Compound; Space group; System; Functional; Remark; Result
monoclinic HfO2; P21/c; complex formed by hafnium-site aluminum and hafnium-site zirconium, charge 0, spin 1/2, about C1 symmetry, nucleus: O with 1 Al at 1.85 Å and 2 Hf at 2.04 to 2.13 Å, 2.65 Å from the atom with the most spin; DD-PBE0 on HSE06 geometries; a lower, rearranged state exists; "isotropic ¹⁷O hyperfine coupling a -7.05 MHz; axial ¹⁷O hyperfine coupling b (A∥ = a + 2b) -6.69 MHz; quadrupole coupling eQVzz/h of ¹⁷O -1.08 MHz; net spin on the atom (in its Voronoi cell) 0.037 electrons"
single C atom inserted into amorphous Ta50N32O18; -; in one cell, at the most stable site, with nearby atoms Ta 2.09, Ta 2.10, Ta 2.20, Ta 2.21, Ta 2.22, Ta 2.27 Å away, without zero-point energy; r²SCAN; "not checked against measurements; a most stable site has a host atom moved to another place, and a lower one may have been missed; a learned potential made the glass"; solution energy at the most stable site (per atom, from diamond) -1.28 eV
the aqueous cleavage of the Si-Si bond of SiH2(SiH3)-SiH3 (a cluster model of silicon) by OH⁻; -; no further explicit waters, etchant at 1 mol/L, associative path; ωB97M-V/C-PCM//B3LYP-D4; "this method missed its lab check; with so few waters the barrier may be far off"; "Gibbs energy barrier at 25 °C (largest rise from the reactants or any minimum reached first) 22.6 kJ/mol; log10 of the Eyring rate per bond in s⁻¹ (25 °C, 1 mol/L of etchant) 8.8"
HfZrO4; Pc; complex formed by hafnium-site aluminum and an interstitial hydrogen atom, polar orthorhombic phase, Hf and Zr in alternate (001) planes, charge -1, spin 1/2, about C1 symmetry, nucleus: Zr with 7 O at 2.06 to 2.48 Å, with the most spin; HSE06; this charge is never the stable one; "net spin on the atom (in its Voronoi cell) 0.508 electrons; net s spin on the atom (in its PAW sphere) 0.046 electrons; net d spin on the atom (in its PAW sphere) 0.373 electrons; net f spin on the atom (in its PAW sphere) 0.001 electrons"
amorphous In-Ga-Zn oxide (In:Ga:Zn = 4:1:1); -; "O atom (bonded to 2 In and 1 Ga; 3.17 Å from the defect) at interstitial H (charge -1; as a hydroxyl; nearest metals Ga at 2.5 Å, Ga at 2.5 Å, In at 2.6 Å, In at 2.7 Å and In at 2.8 Å)"; LAK on r2SCAN geometries; "such values missed their lab check; a learned potential made the glass; the structure isn't a minimum in HSE06; metals trap two of the electrons, and in HSE06 such forms are almost never as stable as charge +1"; quadrupole coupling C_Q of ¹⁷O 4.80 MHz
amorphous gallium-zinc oxide (5:1 Ga:Zn); -; "Ga atom (with a share of the trapped electrons; neighbours O at 1.86, 1.91 and 1.93 Å; nearest metal Ga at 2.54 Å; 3.04 Å from the defect) at interstitial H (charge -1; as a hydroxyl; nearest metals Ga at 2.3 Å, Ga at 2.3 Å, Zn at 3.0 Å, Ga at 3.0 Å and Ga at 3.1 Å)"; HSE06 ΔSCF on r2SCAN geometries; "not checked against measurements; a learned potential made the glass; the structure isn't a minimum in HSE06; metals trap two of the electrons; without the cell's charged background, about 0.2 eV higher per unit of positive charge"; core-level Ga 2p binding-energy shift (relative to its element's mean in the defect-free film) -0.57 eV
amorphous indium-zinc oxide (5:1 In:Zn); -; In atom (bonded to 6 O at 2.06 to 2.30 Å), defect-free, quenched sample 6; r²SCAN; "such values missed their lab check, which had only other elements; a learned potential made the glass"; "quadrupole coupling C_Q of ¹¹⁵In -143 MHz; field-gradient asymmetry η 0.87"
C; Fd-3m; complex formed by substitutional aluminum and a single vacancy, net spin 0 μB at charge +1 and 1 μB at charge 0; HSE06; such values missed their lab check; "emission width at 0 K (electron capture at charge +1) 0.23 eV; emission width at 0 K (hole capture at charge 0) 0.24 eV"
Si(110) surface with each topmost Si atom bonded to one H atom; -; "etch step (*Si)(*SiH)SiI2 + I2(g) → (*Si)SiI3 + *SiHI (I2 breaking the Si-Si chain bond; once the site has reacted with 1 HI), 1.25 nm² cell"; r2SCAN+rVV10; its k-points omit Γ, so the gap may be too wide; "highest occupied level of the slab (before the step, relative to vacuum) -5.56 eV; lowest unoccupied level of the slab (before the step, relative to vacuum) -3.80 eV"
amorphous gallium-zinc oxide (1:2 Ga:Zn); -; "Ga atom (bonded to 4 O; 3.12 Å from the defect) at interstitial H (charge -1; as H on metal; nearest metals Ga at 1.5 Å, Ga at 2.6 Å, Zn at 2.9 Å, Zn at 3.0 Å and Ga at 3.1 Å)"; LAK on r2SCAN geometries; "such values missed their lab check; a learned potential made the glass; usually not the lowest form at this charge; includes a lasting rearrangement of the glass; the sign means little, as η is near 1"; quadrupole coupling C_Q of ⁷¹Ga 12.7 MHz
adsorbed N2 on θ-CuAl2(101) with mixed Al/Cu termination; -; -; detailed balance with unit sticking on optB88-vdW//rev-vdW-DF2; the same calculation in rev-vdW-DF2 missed its lab check on binding energies; "log10 of the desorption rate constant in s⁻¹ (200 °C) 12.0; log10 of the desorption rate constant in s⁻¹ (300 °C) 12.1; log10 of the desorption rate constant in s⁻¹ (400 °C) 12.1"
InAl3As4; P-43m; indium-site ruthenium, an ordered alloy; r2SCAN with HSE06 band edges; -; highest stable charge 1 e
NH3-facilitated splitting of the B(OH)F-OSi(OH)3 cluster (borosilicate glass model) at its B-O linkage by a water molecule in aqueous medium; -; 3 further explicit waters, etchant at 1 mol/L, associative path; ωB97M-V/SMD//B3LYP-D4; "this method missed its lab check; in ωB97M-V/SMD it lies below a neighboring minimum, so is no barrier from that side"; Gibbs energy of the second transition state relative to the separated reactants (H transfer, 25 °C) 0.1 kJ/mol
an isolated pair of neutral Os and Ir atoms; -; lowest electronic state found, head-on collision, by centre-of-mass energy; scalar-relativistic MP2; "not checked against measurements; lacks spin-orbit coupling, which matters here"; "distance of closest approach (at 30 eV) 1.428 Å; distance of closest approach (at 100 eV) 1.216 Å"
Ni substitution at W paired with a neighbouring H adatom, free-standing 2D 2H-WS2; -; -; HSE06; "a hybrid suits the metal reservoir poorly; a lower bound, as the guest's own compounds aren't counted; not checked against measurements"; "formation energy when neutral (W-rich, with Ni from fcc Ni and H from H2 gas) 4.28 eV; formation energy when neutral (S-rich, with Ni from fcc Ni and H from H2 gas) 1.54 eV"
substrate-free film of 10 cation layers cut parallel to (0001) from a wurtzite-type ZnO crystal (P63mc); -; 2×2 cell, with 2 × (OH⁻ added on the positive face and H⁺ added on the negative face) per 36 Å² cell; r2SCAN+rVV10; not checked against measurements; "effective coordination number in cation layer 1 (counted from the polarization's positive face) 4.3; effective coordination number in cation layer 2 (counted from the polarization's positive face) 4.0; effective coordination number in cation layer 3 (counted from the polarization's positive face) 4.0; effective coordination number in cation layer 4 (counted from the polarization's positive face) 4.0; effective coordination number in cation layer 5 (counted from the polarization's positive face) 4.0; effective coordination number in cation layer 6 (counted from the polarization's positive face) 4.0"